Simulation summary

When Bi₂ScFeO₆ [R3] is calculated with SevenNet-l3i5 (machine-learned potential), the lowest ω_opt(Γ) (< 0 if imaginary) is 79.11 cm^-1.
When HfZrC₂ [P4/mmm] (-4.5% uniaxial deformation along [100]) is calculated with PET-OMAD-S (machine-learned potential), the lowest ω_opt(Γ) (< 0 if imaginary) is 170.2 cm^-1.